{"compound": "MgSc2S4", "space_group": "Fd-3m", "system": "interstitial hydrogen atom, in the growth environment that most promotes this defect", "method": "r2SCAN with HSE06 band edges", "formation energy at the VBM for charge state +1 [eV]": 0.10, "formation energy at the VBM for charge state -1 [eV]": 4.34}
{"compound": "tetragonal Ba2YTaO6", "system": "substitutional fluorine on the oxygen site, site multiplicity 8, Wyckoff letter h, frac. coords 0.24 0.29 0", "method": "HSE06", "remark": "further charges may be stable", "E(+1/0) - E_VBM [eV]": 5.06, "E_CBM - E(+1/0) [eV]": 0.00}